First-principles data

1. K2PbI4 (Cmmm, #65): HSEsol enthalpy of formation -1.23 eV/atom
2. InBi3 (I-42d, #122): r2SCAN+rVV10 enthalpy of formation 0.10 eV/atom
3. LiNiBi (Pnma): r2SCAN+rVV10 enthalpy of formation -0.18 eV/atom
4. CsRh3PtGe3 (Cmme): r²SCAN enthalpy of formation -0.47 eV/atom
5. Cd2SnGeN4 (I-42m, #121): r²SCAN enthalpy of formation 0.08 eV/atom
6. TlPbY15Ni15O56 (C2/m, #12): r2SCAN+U enthalpy of formation -2.13 eV/atom
7. Sc2SnTe (I4_1/amd, #141): r2SCAN+rVV10 enthalpy of formation -1.04 eV/atom
8. MgGaAlSnN4 (P-42_1c, #114): r²SCAN enthalpy of formation -0.74 eV/atom
9. Ni2AlGe (P2_1, #4): r²SCAN enthalpy of formation -0.41 eV/atom
10. NaGaGeO4 (I-4, #82): r²SCAN enthalpy of formation -1.98 eV/atom
11. K2CuAlF6 (I4/mmm, #139): r2SCAN+rVV10 enthalpy of formation -3.06 eV/atom
12. Sr5Ir2O9 (P321): r²SCAN enthalpy of formation -2.28 eV/atom
13. Li2B4N5H (Pnma): GGA-PBEsol enthalpy of formation -1.06 eV/atom
14. Hf2Zr2Pb3B3 (P3m1, #156): r²SCAN enthalpy of formation -0.50 eV/atom
15. V2MoO7 (Pa-3): r2SCAN+U enthalpy of formation -2.23 eV/atom
16. NH4MgF3 (I4/mcm, #140): r²SCAN enthalpy of formation -1.90 eV/atom